{"compound": "AsBa3In2P3", "space_group": "Cm", "method": "r2SCAN meta-GGA", "mean shortest distance from As to any other atom [Å]": 2.585, "mean shortest distance from P to any other atom [Å]": 2.614}
{"compound": "AsBa4Sb3", "space_group": "P1", "method": "r2SCAN meta-GGA", "mean shortest distance from As to any other atom [Å]": 2.701}
{"compound": "As3H4K4P", "space_group": "P1", "method": "DFT (PBEsol)", "mean shortest distance from As to any other atom [Å]": 1.570}
{"compound": "Al4AsB2N2P3", "space_group": "P1", "method": "HSE06 hybrid DFT", "mean shortest distance from As to any other atom [Å]": 2.125}
{"compound": "As4Ba3In2", "space_group": "C2/m", "method": "r2SCAN meta-GGA", "mean shortest distance from As to any other atom [Å]": 2.681}